Simulation summary

1. clean (110) facet of GaSb, etch step *SbH + HBr(g) → Br (on 1 Ga) + *SbH-H (HBr splitting its H-Br bond; once the site has reacted with 1 HBr), computational cell spanning 1.58 nm² in the surface plane: r2SCAN+rVV10 change in the cell's outward dipole (at the transition state, from the surface before the step) -0.09 e Å, change in the cell's outward dipole (with the products adsorbed, from the surface before the step) -0.15 e Å
2. a single Ti adatom on W(100): transition-state theory on r2SCAN+rVV10 (remark: this method missed its lab check on barriers; the slab's magnetism may be an artefact) rate per path of hopping in the second easiest direction (25 °C) 3.9e-09 s⁻¹, rate per path of hopping in the second easiest direction (100 °C) 6.5e-05 s⁻¹, rate per path of hopping in the second easiest direction (250 °C) 4.2 s⁻¹, rate per path of hopping in the second easiest direction (400 °C) 2000 s⁻¹
3. Ge(100)-(2×1) with coadsorbed SH and H (one pair per dimer, all SH along one edge of the dimer row), band of the Ge-H stretch of GeH bonded to three Ge (4 modes per cell) at the reacting site after the step S-H* + HfCl4 → S-HfCl3* + HCl, cell covering 1.3 square nanometres: r2SCAN+rVV10 (remark: the product may have lower forms) mean length of the stretching bonds 1.533 Å, Cartesian force constant between the bond's two atoms (along the bond) 15.8 eV/Å²
4. gaseous Co(vtms)(CO)(NO), name: carbonyl(nitrosyl)(vinyltrimethylsilane)cobalt: ωB97M-V//ωB97X-D3(BJ) (remark: spin-contaminated) Co 3d share of the extra electron's orbital in the relaxed anion 86 %, Co 4s share of the extra electron's orbital in the relaxed anion 6 %, root-mean-square radius of the extra electron's orbital in the relaxed anion 1.1 Å
5. amorphous Ga-Zn oxide (Ga:Zn = 1:1), O atom (bonded to 2 Ga and 1 Zn; 3.67 Å from the defect) at interstitial H (charge +1; as a hydroxyl; nearest metals Zn at 2.5 Å, Ga at 2.5 Å, Zn at 2.5 Å, Zn at 2.6 Å and Ga at 2.8 Å): HSE06 on r2SCAN geometries (remark: such values missed their lab check; a learned potential made the glass; includes a lasting rearrangement of the glass) quadrupole coupling C_Q of ¹⁷O 5.93 MHz
6. adsorbate-free rutile-type SnO₂(110), ordered monolayer of the carboxylic acid C13H26O2 (R-COOH → RCOO* + H*, R = dodecyl, H* on a surface anion), surface density 3.11 molecules per nm², 2 in each cell: rev-vdW-DF2 (remark: sensitive to the slab's thickness) number of gauche bonds in the tails 0 per cell, mean number of bonds to the surface 1.5 per molecule, mean bond length from the molecule's O to the surface's Sn 2.16 Å
7. SiH₃CH₃ adsorbed on the CH₂CHCH₂-precovered Si-terminated CoSi₂(111) surface (6.3 CH₂CHCH₂/nm²), 1.12 nm² of surface per periodic cell: optB88-vdW//rev-vdW-DF2 (remark: the same calculation in rev-vdW-DF2 missed its lab check on clean surfaces; the surface itself rearranges; the search may have missed a lower arrangement of the layer) adsorption energy (negative if bound) -0.46 eV, change in adsorption energy from the clean surface (positive if weaker) -0.11 eV
8. rutile GeO2 (P42/mnm), Ni on Ge's site, charge 0, atom: Ge with 6 O at 1.87 to 1.91 Å, 2.9 Å from the defect: DFT (r2SCAN) Bader charge of Ge (ground state) 2.58 e, change in the Bader charge of Ge (from the perfect crystal) 0.00 e
9. a 3-atom Al cluster on bare RuAl(110), unreacted with the surface: RPBE (remark: the same calculation in r2SCAN+rVV10 missed its lab check) energy of the heaped or upright form less the flat-lying form 1.46 eV
10. Cl occupying the oxygen site in amorphous 5:1:3 In-Ga-Zn oxide, averaged across sites: DD-PBE0 (remark: a learned potential made the glass; not checked against measurements; the sites that gave a value needn't be typical) reaction energy of filling the O vacancy (negative if favourable) (from ½Cl2, charge 0 when empty and +1 when filled, Fermi level at the conduction band minimum) -1.24 eV, reaction energy of filling the O vacancy (negative if favourable) (from ½Cl2, charge +2 when empty and +1 when filled, Fermi level at the conduction band minimum) -1.40 eV
11. gaseous Pt(CO)2(NMe3), name: dicarbonyl(trimethylamine)platinum: ωB97M-V//ωB97X-D3(BJ) (remark: not checked against measurements) vertical ionization energy 7.99 eV, adiabatic ionization energy 7.02 eV, adiabatic electron affinity (the anion is in loosely held pieces) 0.46 eV, anion vertical detachment energy (the anion is in loosely held pieces) 1.10 eV
12. a free-standing (001) film of 6 cation layers cut from polar orthorhombic (Pca21) HfO2, polar axis c, 1×2 cell, with 2 × (OH⁻ added on the positive face and H⁺ added on the negative face), doped with 2 N for O and 1 O vacancy per 52 Å² cell, dopants in the outermost cation layer at the polarization's negative face: PBEsol on r2SCAN+rVV10 geometries (remark: not checked against measurements) solution energy (taking up NH3 and giving off H2O) 1.766 eV per N
13. Ta(CH₃O)₄(NH) on N-terminated ε-TaN(101̄1): rev-vdW-DF2 (remark: this method missed its lab check) formation energy (against Ta(s), CH4(g), H2O(g), NH3(g) and H2(g)) -3.49 eV
14. CHf (Fm3̄m, cubic), migration of the hafnium vacancy, self-diffusion, μ limits set by elemental reference phases or by vacancy formation energy reaching zero, no competing compounds included: DFT (r2SCAN) (remark: this method missed its lab check; a lower path may be missing; diffusion in real samples may be far faster) activation energy of diffusion with equilibrium vacancies (Hf-rich) 13.23 eV, activation energy of diffusion with equilibrium vacancies (C-rich) 11.78 eV
15. Si(100)-(2×1), with one F on each dimer atom, F atom (bonded to Si of the surface) of reacted hexafluorobutadiene (split into C4F5 (on Si) and F (on Si)), coverage 0.85 per nm²: r2SCAN ΔSCF on r2SCAN+rVV10 geometries (remark: not checked against measurements; other products may be lower) core-level F 1s binding-energy shift (relative to F bonded to C in gaseous C4F6, F-C 1.35 Å) -1.39 eV, initial-state part of the F 1s shift (relative to F bonded to C in gaseous C4F6, F-C 1.35 Å) 0.51 eV, final-state (screening) part of the F 1s shift (relative to F bonded to C in gaseous C4F6, F-C 1.35 Å) -1.90 eV
16. Sn_5 cluster on β-Si₃N₄(101̄0) with 4.5 NH₂ and 4.5 NH groups per nm², unreacted with the surface: DFT (PBEsol) (remark: the same calculation in r2SCAN+rVV10 missed its lab check) energy of the heaped or upright form less the flat-lying form -1.26 eV
17. amorphous In-Zn oxide (In:Zn = 1:5), O atom (neighbours Zn at 1.96 Å (which has 4 O), Zn at 1.96 Å (4 O), Zn at 2.00 Å (4 O), Zn at 2.08 Å (5 O)), defect-free, quenched sample 5, 1 eV broadening, energy scale calibrated to ZnO's measured peak: LAK with a full core hole on r2SCAN geometries (remark: such values missed their lab check; a learned potential made the glass) onset of the O K-edge absorption (where the cross-section reaches 0.25 Mb) 532.11 eV, centroid of the O K-edge absorption (over 528 to 548 eV) 538.42 eV, peak energy of the O K-edge absorption (1st of 2 peaks) 535.2 eV, peak energy of the O K-edge absorption (2nd of 2 peaks) 543.2 eV
18. Cr at the Σ5 symmetric tilt grain boundary on the (210) plane with [001] tilt axis in fcc Rh, solute swapped for a Rh atom 3.7 Å from the plane of the boundary, one per 0.81 nm² of boundary area: DFT (r2SCAN) (remark: this method missed its lab check) segregation energy from a substitutional site in bulk Rh (negative if bound) 0.02 eV
19. monoclinic ZrO2 (P21/c), Ge on Zr's site next to Ge on Zr's site, charge +1, spin 1/2, about Ci symmetry, nucleus: Zr with 7 O at 2.03 to 2.44 Å, 3.92 Å from the atom with the most spin, mean of 2 alike: hybrid DFT (HSE06) quadrupole coupling eQVzz/h of ⁹¹Zr -39.1 MHz, field-gradient asymmetry η 0.14, net spin on the atom (in its Voronoi cell) 0.000 electrons
20. zinc-blende SZn, argon in an interstitial position (Arᵢ): hybrid DFT (HSE06) distance from the Ar atom to its nearest neighbour, Zn (charge +2) 2.53 Å
21. bixbyite In₂O₃, hafnium–zinc complex (HfIn–ZnIn), charge +1, spin 1/2, on the In site with 6 O at a mean 2.19 Å and the In site with 6 O at a mean 2.19 Å, about C1 symmetry, nucleus: Hf with 6 O at 2.04 to 2.20 Å, part of the defect, 5.07 Å from the atom with the most spin: PBEsol on HSE06 geometries (remark: a lower, rearranged state exists; the isotropic part lacks core polarization) isotropic ¹⁷⁷Hf hyperfine coupling a -1.08 MHz, axial ¹⁷⁷Hf hyperfine coupling b (A∥ = a + 2b) 0.02 MHz
22. CSi (P6₃mc, hexagonal), substitutional As on the Si site at the C core of the basal 90° Shockley partial dislocation, 4H polytype, Burgers vector 1/3⟨1-100⟩, line along ⟨11-20⟩, glide plane (0001), core structure: glide set, with the single-period reconstruction, one defect per 12.3 Å of line: DFT (r2SCAN) (remark: this method missed its lab check in Si; the clean core has a lower form, which was corrected for) binding energy to the dislocation (positive if they attract, Fermi level 0.51 eV above the valence band) 0.26 eV, binding energy to the dislocation (positive if they attract, Fermi level 2.07 eV above the valence band) 0.73 eV
23. SiH₃N(CH₃)₂* dissociation to N(CH₃)₂* and SiH₃* on the Si-terminated TaSi₂(101̄2) surface at a precoverage of 15.7 F nm⁻², 1.53 nm² of surface per periodic cell: rev-vdW-DF2 (remark: this method missed its lab check on clean surfaces' barriers; the layer has a lower arrangement that the search missed; the barrier may be too high, as the path starts above the reactants' lowest state; the surface itself rearranges; counts from the reactant's rearranged layer; the top may be too high, as its layer is in a higher form than the reactant's; the search may have missed a lower arrangement of the layer; may include a further rebuilding of the surface; only an estimate, as no saddle converged) energy of the transition state relative to the gas-phase reactant 1.24 eV
24. gas-phase dissociation PH(NEtMe)2⁺ → P(NEtMe)2 + H⁺: ωB97M-V//ωB97X-D3(BJ) (remark: not checked against measurements) dissociation energy at 0 K 9.45 eV
25. boron-doped amorphous silica (4 B per 15 Si, Si₃₀B₈O₇₂ supercell), reaction B-O + HCl → B-Cl + H-O of one molecule with one B-O bond, for one 1.36 Å B–O bond chosen for a low-energy transition state, attacked B bonded to 3 O, leaving O bonded to 1 B and 1 Si with a bond angle of 138°: r2SCAN+rVV10 (remark: not checked against measurements; the glass is a bond-switching model) energy of the molecule beside the bond before it reacts (relative to the free gas and the empty glass) -0.43 eV
26. monoclinic Ga₂O₃, bromine substituting for oxygen (BrO), O site in a shell of 3 Ga, mean radius 1.91 Å, charge states +2 and +1 with net moments of 1 μB and 0 μB respectively: DD-r2SCAN (remark: one charge is never the lowest (negative U)) mass-weighted displacement ΔQ between the charge states (+2/+1) 3.18 amu^½ Å, largest displacement of an atom between the charge states (+2/+1) 0.21 Å
27. cubic O₃Y₂ (Ia3̄, cubic), hafnium–vacancy complex (HfY–VY), charge -1, spin 1/2, on the Y site with 6 O at a mean 2.28 Å and the Y site with 6 O at a mean 2.28 Å, about C1 symmetry, nucleus: Y with 6 O at 2.21 to 2.37 Å, 2.28 Å from the atom with the most spin: hybrid DFT (HSE06) (remark: this charge is never the stable one; the isotropic part lacks core polarization) isotropic ⁸⁹Y hyperfine coupling a 7.61 MHz, axial ⁸⁹Y hyperfine coupling b (A∥ = a + 2b) -0.16 MHz
28. MoO₂Br₂* dissociation to MoOBr₂* + O* over O-precovered (12.1 nm⁻²), Si-terminated tetragonal MoSi₂(112), 1.24 nm² of surface per periodic cell: harmonic transition-state theory on RPBE//rev-vdW-DF2 (remark: the surface itself rearranges; the layer rearranges into a higher form than its reference, and a lower one may exist; it may split as it lands; the layer has a lower arrangement that the search missed; may include a further rebuilding of the surface; only an estimate, as no saddle converged; may be too fast, as any rise to the separated fragments isn't counted) log10 of the forward rate constant in s⁻¹ (200 °C) -5.2, log10 of the forward rate constant in s⁻¹ (300 °C) -2.2, log10 of the forward rate constant in s⁻¹ (400 °C) -0.2
29. the gas-phase oxidative addition NbCp(CO)3 + CH4 → NbH(CH3)Cp(CO)3: r2SCAN-D4//ωB97X-D3(BJ) (remark: the same calculation in ωB97M-V missed its lab check on activation energies; part of the path wasn't followed, so the barrier may be higher) activation enthalpy at 298 K (from separated reactants, singlet path) 50.8 kJ/mol
30. gaseous RuH(hfac)(CO)2, name: dicarbonyl(hexafluoroacetylacetonato)hydridoruthenium: B2GP-PLYP-D3(BJ)//ωB97X-D3(BJ) (remark: not checked against measurements) vertical ionization energy 9.72 eV, adiabatic ionization energy 9.33 eV, vertical electron affinity 1.37 eV, adiabatic electron affinity 1.88 eV, anion vertical detachment energy 2.20 eV
31. wurtzite ZnO (P63mc), In on Zn's site next to Na on Zn's site, charge 0: DFT (r2SCAN) Bader charge of Zn (one atom 3.9 Å from the defect's centre) 1.27 e, Bader charge of Zn (mean over 2 atoms 4.3 Å from the defect's centre) 1.27 e, Bader charge of O (one atom 4.5 Å from the defect's centre) -1.28 e, Bader charge of Zn (mean over 2 atoms 4.6 Å from the defect's centre) 1.27 e
32. pristine Cu₂O (111) facet, C atom (in CH3; bonded to 3 H, and to O of the surface) of reacted GaMe3 (split into C2H6Ga (on O) and CH3O (with O from the slab, with no bond to the surface)), coverage = 0.81/nm2: PBEsol ΔSCF on r2SCAN+rVV10 geometries (remark: not checked against measurements; another termination may be more stable; the surface is metastable, as it has a lower form; includes a rearrangement of the slab; other products may be lower; less sure, as electrons probably drifted into a level that the hole pulls down) core-level C 1s binding-energy shift (relative to C bonded to 3 H and Ga in gaseous GaMe3) 1.36 eV